Simulation summary

formula & space group & system & theory & computed band gap [eV] \\
\hline
Cd(HCO2)(OH) & Pmn21 & start: r²SCAN & GW (G0W0 from r2SCAN) & 5.9 \\
In2Te2S & Imm2 & - & DFT-HSE06 & 1.9 \\
KYNi3As3O & P4/nmm & - & DFT-r2SCAN & 0.0 \\
K3Na(S2O3)2 & P-3m1 & - & DFT-HSE06 & 5.0 \\
Sr3Au2Te2 & R-3m & - & DFT-PBE & 0.0 \\
Tl3SbS4 & I-43m & - & r2SCAN+rVV10 & 1.4 \\
Nb4SnSiC2 & P-6m2 & - & DFT-r2SCAN & 0.0 \\
Ge23Si4 & Fd-3m & - & r2SCAN+rVV10 & 0.7 \\
MgAl2Se4 & Fd-3m & - & G0W0 with spin-orbit coupling & 3.2 \\
Nb2CP MAX phase & - & - & r2SCAN+rVV10 & 0.0 \\
scheelite-type yttrium orthoarsenate & I41/a & - & DFT-HSE06 & 6.2 \\
Zn5SbTe3Br & P1 & - & DFT-HSE06 & 2.0 \\
Rb2LiScF6 & P4/mmm & - & DFT-HSE06 & 7.2 \\
stannite Cu2CdSiTe4 & I-42m & - & r2SCAN+rVV10 & 0.8 \\
CaPb2S3 & P-3m1 & - & DFT-HSE06 & 1.7 \\
Ba3In2O5F2 & I4/mmm & - & DFT-HSE06 & 3.2 \\
BaHBO2 & P21/c & - & DFT-HSE06 & 6.0 \\
lithium aluminum disulfide & Pna21 & - & GW (G0W0 from r2SCAN) & 6.3 \\
Cs2K4WO6 & P-3m1 & - & DFT-HSE06 & 3.2 \\
NbNCl2 & Imm2 & - & r2SCAN+rVV10 & 0.5 \\
PdHg2 & Fm-3m & - & DFT-r2SCAN & 0.0 \\
SnGeI4 & P2/m & - & HSE06+D3 & 2.3 \\
NaSbF6 & P312 & - & DFT-PBEsol & 5.1 \\
Cs2Ag2ZrTe4 & P42/mcm & - & DFT-HSE06 & 2.1 \\